Q: What does r2SCAN shifted to the HSE06 gap+SOC give for Ra3PoSe2 (P-3m1)?
A: The calculated absorption onset energy minus bandgap is 0.27 eV, the energy at which direct absorption first reaches 10 per micrometre is 2.87 eV, the absorption coefficient at 589 nm from direct transitions is 2.9 per μm and the theoretical maximum power conversion efficiency of a 0.5 μm thick solar cell from direct absorption is 19.1 %.

Q: What does r2SCAN meta-GGA give for Sr6Sn2N (P-3m1)?
A: The hull distance is 34 meV per atom, the E_coh per atom is 3.18 eV/atom, the calculated density is 4.43 g/cc and the DFT+SOC formation energy is -0.729 eV/atom.

Task: estimate the r2SCAN+rVV10 result for Ba2ZnBi2 (Cmc21).
Answer: electric field gradient V_zz at Zn -1.84 ×10²¹ V/m², asymmetry parameter η of the Zn EFG tensor 0.59, abs(C_Q) for Zn 5.44 MHz and highest Zn NQR frequency 1.54 MHz

Task: estimate the r2SCAN meta-GGA result for MgRhSi (P4/nmm).
Answer: heat of formation -0.67 eV/atom

Task: estimate the r2SCAN+rVV10 result for C6H16Cl2CuN8O2S2 (P21/c).
Answer: 300 K effective density of valence-band states N_V 3.8e+20 cm⁻³, spacing between the uppermost valence band and the next one of like spin 0.00 eV and absolute energy difference between the majority- and minority-spin VBMs 0.00 eV

Q: What does r2SCAN meta-GGA give for KLi2Au2As2 (R-3m)?
A: The minimum gold–arsenic bond distance d_min is 2.54 Å, the minimum lithium–gold bond distance d_min is 2.72 Å and the minimum potassium–arsenic bond distance d_min is 3.49 Å.

Task: estimate the r2SCAN meta-GGA result for Zr3ZnC (Cmmm).
Answer: interband imaginary permittivity ε″ at 3 eV 12 and interband imaginary permittivity ε″ at 5 eV 8.6

Q: What does r2SCAN+rVV10 give for K6GeBr8 (R-3)?
A: The atomic volume is 33.2 Å³/atom.